Computed values

## rhombohedral Zr₃As₂Se₂ in No. 166
rev-vdW-DF2 results
net magnetic moment: 0.00 μB/atom

## tetragonal NiCo₂Fe₅ in No. 123
DFT-r2SCAN results
formation energy: -0.13 eV/atom

## monoclinic ScBiSr₂O₆ in No. 14
DFT-r2SCAN results
density: 6.31 g/cm³
energy above competing phases: -57 meV/atom
cohesive energy: 5.35 eV/atom

## orthorhombic Ga₂Sr₂O₅ in No. 61
r²SCANh results
electronic permittivity: 3.23
lowest optical vibration at Γ: 54 cm⁻¹
highest vibration at Γ, with the longitudinal shift: 769 cm⁻¹